Calculated properties

GGA-PBEsol gives hexagonal MoPd5 in P-62m a density of states within about 0.2 eV of the Fermi level of 0.983 states/eV per atom, a shear modulus (Hill average) of 65.36 GPa, a Young's modulus (Hill average) of 179.1 GPa, an elastic constant C11 of 341.2 GPa, an elastic constant C12 of 184.6 GPa and an elastic constant C13 of 155.2 GPa.
MS0 gives Ta8Al in I4/mmm a density of states within about 0.2 eV of the Fermi level of 1.025 states/eV per atom.
HSE gives Sc2Ag3 in I4/mmm a density of states within about 0.2 eV of the Fermi level of 0.446 states/eV per atom, a shear modulus (Hill average) of 38.87 GPa, a Young's modulus (Hill average) of 101.7 GPa, an elastic constant C11 of 115.3 GPa, an elastic constant C12 of 81.08 GPa and an elastic constant C13 of 69.17 GPa.
HSE gives Ta in Im-3m (-0.5% biaxial strain in the (111) plane) a density of states within about 0.2 eV of the Fermi level of 1.066 states/eV per atom, a mean Fermi velocity of 7.103 10⁵ m/s, an energy relative to the unstrained cell of 0.745 meV/atom and a mean in-plane stress, positive in tension of -1.525 GPa.
HSE predicts that trigonal MgYAg2Si2 in P-3m1 has a density of states within about 0.2 eV of the Fermi level of 0.276 states/eV per atom.
HSE predicts that PdPtGe in P4/nmm has a density of states within about 0.2 eV of the Fermi level of 0.129 states/eV per atom.
GAM predicts that tetragonal Ta2W in P4/nmm has a density of states within about 0.2 eV of the Fermi level of 0.891 states/eV per atom.
r²SCAN gives orthorhombic Ti2VSi3 in Amm2 (-0.8% (100) biaxial strain) a density of states within about 0.2 eV of the Fermi level of 0.530 states/eV per atom, an energy relative to the unstrained cell of 0.969 meV/atom and a mean in-plane stress, positive in tension of -1.635 GPa.
AM05 predicts that orthorhombic ordered SrRu2SiAs0.5P0.5 in Amm2 (-1% [010] uniaxial strain) has a density of states within about 0.2 eV of the Fermi level of 0.472 states/eV per atom, an energy relative to the unstrained cell of 1.425 meV/atom and a uniaxial stress, positive in tension of -2.583 GPa.
HSE gives D022 TaNi3 in I4/mmm (-1.2% biaxial strain in the (100) plane) a density of states within about 0.2 eV of the Fermi level of 0.262 states/eV per atom, a mean Fermi velocity of 6.345 10⁵ m/s, an energy relative to the unstrained cell of 3.483 meV/atom and a mean in-plane stress, positive in tension of -4.009 GPa.
DFT-LDA gives hexagonal CaMg6La in P-6m2 a density of states within about 0.2 eV of the Fermi level of 0.815 states/eV per atom.
GGA-PBEsol predicts that trigonal LiTiTe2 in P-3m1 (constrained to the LiScTe2 lattice) has a density of states within about 0.2 eV of the Fermi level of 0.474 states/eV per atom, a mean Fermi velocity of 1.522 10⁵ m/s, a spin polarisation near the Fermi level of 75.53 % and a largest spin moment on one atom of 0.902 μB.
r²SCAN gives Hf3In3Al2 in P-62m a density of states within about 0.2 eV of the Fermi level of 0.501 states/eV per atom.
optB88-vdW gives tetragonal ZnYSn2 in I4/mmm a density of states within about 0.2 eV of the Fermi level of 0.396 states/eV per atom and a mean Fermi velocity of 8.229 10⁵ m/s.
SG4 gives tetragonal Cu2PtIn in I4/mmm (constrained to the Rh2PtIn lattice) a density of states within about 0.2 eV of the Fermi level of 0.358 states/eV per atom and a mean Fermi velocity of 9.727 10⁵ m/s.
GGA-PBEsol gives hexagonal BaRh3B2 in P6/mmm a density of states within about 0.2 eV of the Fermi level of 0.312 states/eV per atom, a shear modulus (Hill average) of 101.0 GPa, a Young's modulus (Hill average) of 258.4 GPa, an elastic constant C11 of 333.6 GPa, an elastic constant C12 of 128.0 GPa and an elastic constant C13 of 109.4 GPa.